* Rb2SeBr4 [I4/mmm], +2% biaxial strain in the (110) plane: SevenNet-l3i5 (machine-learned potential) volume 43 Å^3/atom
* ScZr3C [Pm-3m, cubic]: SOGGA11 (remark: without LO-TO splitting) maximum zone-center phonon frequency (no LO-TO splitting) 464 cm⁻¹